Calculated properties

Formula & Space group & Case & Theory & Change in the relaxation volume on pairing [Å³] & Largest displacement of a host atom [Å] & Bader charge of Cl [e] & Shortest Cl-Mo distance [Å] & Displacement of Cl off the lattice site [Å] & Bader charge of O [e] \\
\hline
Mo & No. 229 & Cl_Mo + O_i defect complex, supercell of 108 sites, pair distance 4.08 Å, 1 shared host neighbour, O with 5 neighbouring Mo & r2SCAN & -1.3 & 0.47 & -0.82 & 2.36 & 0.43 & -1.26 \\